First-principles data

At the ωB97X-D3(BJ) level, gaseous MoCpCl(CO)⁺ (doublet, cation of: carbonylchloro(cyclopentadienyl)molybdenum) (remark: a ground state's spin is unsure) shows a Hirshfeld charge of the molybdenum atom of 0.58 e, a Cp ligand charge (Hirshfeld) of 0.36 e, a Hirshfeld charge of the chlorine atom of -0.07 e, a CO ligand charge (Hirshfeld) of 0.12 e, a Hirshfeld spin density on Mo of 0.91 and a Hirshfeld spin population ρ<sub>s</sub>(Cp) of 0.07. According to ωB97X-D3(BJ), gaseous MoCl4(NH2)⁺ (singlet, cation of: amidotetrachloromolybdenum) has a Hirshfeld charge of the molybdenum atom of 0.83 e, a least positive Hirshfeld charge at a single Cl center of 0.01 e, a maximum Cl partial atomic charge (Hirshfeld) of 0.04 e and a Hirshfeld charge of the amido ligand of 0.08 e. According to ωB97X-D3(BJ), gaseous Mo(NCMe)2⁻ (quartet, anion of: bis(acetonitrile)molybdenum) has a Hirshfeld charge of the molybdenum atom of 0.18 e, a Hirshfeld charge on each acetonitrile ligand of -0.59 e, a Hirshfeld spin density on Mo of 4.12 and a Hirshfeld spin population on each acetonitrile ligand of -0.56. According to ωB97X-D3(BJ), gaseous Mo(C2H4)(CO)5⁻ (doublet, in loosely held pieces, anion of: pentacarbonyl(ethylene)molybdenum) has a Hirshfeld charge of the molybdenum atom of 0.14 e and a Hirshfeld spin density on Mo of 0.28. At the ωB97X-D3(BJ) level, gaseous MoO2Cl2(py) (name: dichlorodioxo(pyridine)molybdenum) shows a Hirshfeld charge of the molybdenum atom of 0.84 e, a net charge on each O atom from Hirshfeld population analysis of -0.32 e, a least positive Hirshfeld charge at a single Cl center of -0.25 e, a maximum Cl partial atomic charge (Hirshfeld) of -0.22 e and a Hirshfeld charge on the pyridine ligand of 0.28 e. At the ωB97X-D3(BJ) level, gaseous Mo(EtCp)(CO)2⁻ (singlet, anion of: dicarbonyl(ethylcyclopentadienyl)molybdenum) shows a Hirshfeld charge of the molybdenum atom of 0.26 e, a Hirshfeld charge of the ethylcyclopentadienyl group of -0.45 e and a stockholder (Hirshfeld) charge on each carbon monoxide ligand of -0.40 e. At the ωB97X-D3(BJ) level, gaseous Mo(O2CH) (name: (formato)molybdenum) shows a Hirshfeld charge of the molybdenum atom of 0.38 e, a Hirshfeld charge on the formato ligand of -0.38 e, a Hirshfeld spin density on Mo of 4.83 and a Hirshfeld spin population on the formato ligand of 0.17. At the ωB97X-D3(BJ) level, gaseous MoOF2⁻ (doublet, anion of: difluorooxomolybdenum) shows a Hirshfeld charge of the molybdenum atom of 0.24 e, a Hirshfeld charge of the oxygen atom of -0.48 e, a net charge on each F atom from Hirshfeld population analysis of -0.38 e, a Hirshfeld spin density on Mo of 0.94, a Hirshfeld spin density on O of -0.03 and a Hirshfeld ρ<sub>s</sub> per F atom of 0.05. At the ωB97X-D3(BJ) level, gaseous MoMe⁻ (quintet, anion of: methylmolybdenum) shows a Hirshfeld charge of the molybdenum atom of -0.59 e, a Hirshfeld (stockholder) charge of the coordinated methyl group of -0.41 e, a Hirshfeld spin density on Mo of 3.92 and a Hirshfeld-partitioned spin population of the methyl fragment of 0.08. At the ωB97X-D3(BJ) level, gaseous Mo(NH2)4⁻ (doublet, anion of: tetraamidomolybdenum) (remark: a ground state's spin is unsure) shows a Hirshfeld charge of the molybdenum atom of 0.29 e, a Hirshfeld partial charge of each amido group of -0.32 e, a Hirshfeld spin density on Mo of 0.86 and a Hirshfeld spin population on each NH2 ligand of 0.04. At the ωB97X-D3(BJ) level, gaseous MoO3⁺ (doublet, cation of: molybdenum trioxide) shows a Hirshfeld charge of the molybdenum atom of 1.39 e, a least positive Hirshfeld charge at a single O center of -0.17 e, a maximum O partial atomic charge (Hirshfeld) of -0.06 e, a Hirshfeld spin density on Mo of -0.09, a minimum stockholder (Hirshfeld) spin population at an individual O atom of 0.08 and a max. Hirshfeld spin on any one O atom of 0.93. According to ωB97X-D3(BJ), gaseous Mo(CO)(PH3)⁻ (doublet, rearranged, anion of: carbonyl(phosphine)molybdenum) has a Hirshfeld charge of the molybdenum atom of 0.09 e and a Hirshfeld spin density on Mo of 1.01. According to ωB97X-D3(BJ), gaseous MoF3Cl2 (name: dichlorotrifluoromolybdenum) has a Hirshfeld charge of the molybdenum atom of 0.91 e, a least positive Hirshfeld charge at a single F center of -0.26 e, a maximum F partial atomic charge (Hirshfeld) of -0.17 e, a least positive Hirshfeld charge at a single Cl center of -0.20 e, a maximum Cl partial atomic charge (Hirshfeld) of -0.10 e and a Hirshfeld spin density on Mo of 0.76. According to ωB97X-D3(BJ), gaseous MoO2Br2⁺ (doublet, cation of: dibromodioxomolybdenum) has a Hirshfeld charge of the molybdenum atom of 0.98 e, a net charge on each O atom from Hirshfeld population analysis of -0.20 e, a net charge on each Br atom from Hirshfeld population analysis of 0.21 e, a Hirshfeld spin density on Mo of -0.03, a Hirshfeld ρ<sub>s</sub> per O atom of 0.00 and a Hirshfeld ρ<sub>s</sub> per Br atom of 0.52. At the ωB97X-D3(BJ) level, gaseous Mo(allyl)(CO)2⁻ (singlet, anion of: (allyl)dicarbonylmolybdenum) shows a Hirshfeld charge of the molybdenum atom of 0.30 e, a Hirshfeld fragment charge q(allyl) of -0.52 e, a minimum Hirshfeld fragment charge of one carbonyl ligand of -0.41 e and a most positive carbonyl ligand charge (Hirshfeld) of -0.37 e. According to ωB97X-D3(BJ), gaseous MoCl5 (name: molybdenum pentachloride) has a Hirshfeld charge of the molybdenum atom of 0.66 e, a least positive Hirshfeld charge at a single Cl center of -0.19 e, a maximum Cl partial atomic charge (Hirshfeld) of -0.05 e, a Hirshfeld spin density on Mo of 0.80, a minimum stockholder (Hirshfeld) spin population at an individual Cl atom of -0.01 and a max. Hirshfeld spin on any one Cl atom of 0.07.